According to DFT-HSE06, SrAuP (P-6m2) has a computed energy band gap of 0.00 eV.

At the PBEsol+D3(BJ) level, CdHg2Se2Te (Cmc21) (remark: doubtful: it includes the strain energy of another functional's geometry) shows an enthalpy of formation of -0.17 eV atom⁻¹.

At the r²SCAN+rVV10 level, a niobium-for-tin substitution (site 2 of 2) in SnSiGe2 (Pmc21) (1 in 8) shows a net magnetic moment of the simulation cell (spin only) of 1.035 μ_B and a highest spin moment of any atom of 0.742 μ_B.

At the EV93 level, B11 TiAu shows a density of states within about 0.4 eV of the Fermi energy of 0.577 states/eV per atom.

At the DFT (LDA) level, a 2D form of Pb2CdI6 (P-31m) (2 layers) shows an E_vac − E_CBM of 4.13 eV.

At the HISS level, Cd4HgSTe4 (R3m) shows a computed energy band gap of 1.03 eV.

At the DFT-PBEsol level, SrGeN2 (I-42d) shows an effective mass of electrons of 0.28 m_e.

At the SOGGA level, the neutral copper vacancy (12-fold site) in Ag2Cu (P-3m1) (36-atom cell, Cu-rich) (remark: doubtful: it includes the strain energy of another functional's geometry) shows a formation energy E_f of 1.19 eV.

At the PET-OMat-S (machine-learned potential) level, Si substituting for Bi (site 2 of 2) in Pd3Bi (Pmma) (1 in 8) shows an energy of substitution of -0.55 eV.

According to BEEF-vdW, a neutral Cu vacancy in MgCu4Zn3 (P4/mmm) (32-atom cell, from the pure elements) (remark: doubtful: it includes the strain energy of another functional's geometry) has a formation energy E_f of 0.23 eV.

At the DFT (LDA) level, Sb3Se4 (R-3m) shows a density of states within about 0.4 eV of the Fermi energy of 0.399 states/eV per atom.

At the DFT-r2SCAN level, the neutral tungsten vacancy (site 3 of 4) in V5W11 (P4/mmm) (32-atom cell) shows an average outward displacement of the defect's nearest neighbors of -0.068 Å and a displacement d_max of the most displaced host atom of 0.068 Å.

According to DFT-PBEsol, the (100) surface plane of PdNiGeSi (Pmn21) (5.0 Å film) has a computed energy band gap of 0.00 eV.

According to DFT-PBEsol, neutral gallium on the tellurium site in a sheet of HgGaTeI (36-atom cell) (remark: doubtful) has a work function φ of 4.89 eV.

According to RPA@r²SCAN, Mg2WTeO8 (P2) has an alloy formation enthalpy from the P2/c parent compounds MgWO4 and MgTeO4 of -1.986 meV/atom.

At the DFT-r2SCAN level, a cobalt-for-silicon substitution (4-fold site) in Pt2Si3 (P63/mmc) (1 in 18) shows a density of states within about 0.4 eV of the Fermi energy of 0.332 states/eV per atom.

At the DFT-HSE06 level, a neutral Ge-on-Si antisite (site 2 of 4) in Ge5Si7 (P-4m2) (48-atom cell, Ge-rich) (remark: doubtful: it includes the strain energy of another functional's geometry) shows a formation energy E_f of 0.02 eV.

According to CAM-B3LYP, Sc3BPb (R-3m) has a computed largest spacing between adjacent energy levels near the Fermi level of 1.256 eV and a computed energy gap between occupied and unoccupied states of 1.256 eV.

According to r²SCAN+SOC, the (10-10) surface of MgLaZn (P-62m) (12.7 Å film) has a work function φ of 2.75 eV.

According to DSH, Li substituting for Cu in KH3Cu2S2O10 (C2/m) (1 in 4) (remark: doubtful) has a computed largest spacing between adjacent energy levels near the Fermi level of 4.245 eV.

At the mBEEF level, LaY2ScP4 (P2/m) shows a density of states within about 0.4 eV of the Fermi energy of 0.068 states/eV per atom.

According to DFT-HSE06, a cobalt-for-gold substitution (site 2 of 2) in cesium tetrafluoroaurate (C2/m) (1 in 4) (remark: doubtful: the run may have ended in a false, metastable or unconverged electronic or spin state) has a computed largest spacing between adjacent energy levels near the Fermi level of 3.550 eV, a computed energy gap between occupied and unoccupied states of 3.550 eV, a net magnetic moment of the simulation cell (spin only) of 2 μ_B and a highest spin moment of any atom of 1.952 μ_B.

According to r²SCAN+D4, BaMgAu2Al2 (P-3m1) has a computed energy band gap of 0.00 eV.

According to r²SCAN0, a fluorine-for-chlorine substitution (next to 1 Ag) in Cs2AgAuCl6 (I4/mmm) (1 in 24) (remark: doubtful) has a computed largest spacing between adjacent energy levels near the Fermi level of 2.259 eV.

At the DFT-HSE06 level, the (010) surface plane of Ag2HgGeSe3Te (Cm) (8.4 Å film) shows an E_vac − E_CBM of 4.26 eV.

According to MACE-MPA-0 (machine-learned potential), an arsenic-for-silicon substitution (5-fold site) in SrCuSi3 (I4mm) (1 in 27) has an energy of substitution of 0.03 eV.

At the DFT-r2SCAN level, a nitrogen-for-oxygen substitution (6-fold site) in Na4NpO5 (I4/m) (1 in 15) (remark: doubtful) shows a computed largest spacing between adjacent energy levels near the Fermi level of 1.415 eV.

According to DFT-r2SCAN, a hafnium-for-titanium substitution (12-fold site) in Ti6CuGa2 (P-62m) (1 in 18) has a length of lattice vector a of 7.320 Å, a c of 3.153 Å, a mean dopant-site bond length (CN = 12) of 2.931 Å and a relative change in volume per atom of 1.238 %.

According to DFT-r2SCAN, the (001) surface of TiNi2Cu (Pmmn) (13.1 Å film) has a density of states within about 0.2 eV of the Fermi energy of 0.589 states/eV per atom.

At the DFT-r2SCAN level, Cr8Ru (I4/mmm) shows an atomic volume of 11.6 A^3/atom.

At the DFT (LDA) level, a nitrogen-for-boron substitution in LaMn2BSi2 (P4/mmm) (1 in 4) (remark: doubtful: the result may owe much to the strain of another method's geometry) shows a net magnetic moment of the simulation cell (spin only) of 18.68 μ_B and a highest spin moment of any atom of 2.845 μ_B.

According to DFT-r2SCAN, the (001) surface of Mg2NF (I41/amd) (10.0 Å film) has an E_vac − E_CBM of 1.81 eV.